First-principles data

amorphous InGaZnO<sub>4</sub>, Ga atom (bonded to 4 O; 3.02 Å from the defect) at an O vacancy holding one H (charge -1; as H on metal; the missing O was bonded to 1 Ga and 2 Zn; nearest metals Zn at 1.9 Å, Ga at 2.0 Å, Zn at 2.1 Å, Ga at 2.6 Å and Zn at 2.9 Å); r2SCAN (remark: not checked against measurements; a learned potential made the glass; metals trap two of the electrons, and in HSE06 such forms are almost never as stable as charge +1; includes a lasting rearrangement of the glass; without the cell's charged background, about 0.2 eV higher per unit of positive charge; with the core hole its sign may differ); initial-state Ga 1s binding-energy shift (relative to its element's mean in the defect-free film) -0.12 eV; initial-state Ga 1s binding-energy shift (relative to the same atom without the defect) 0.05 eV